Calculated properties

formula & system & theory & remark & transition level above valence band of amorphous La2O3 (+2/0) [eV] \\
\hline
O-vacancy defect near the interface of an amorphous La$_2$O$_3$ film on amorphous SiO$_2$ & z = 0.5 Å into amorphous La$_2$O$_3$, with z = 0 at interface 1 & HISS & one site in one model; a nearby site is lower; a lower state of another sort isn't counted; includes a wider rearrangement of the stack; a lower structure may be missing; the same calculation in HSE06 missed its lab check & 3.29 \\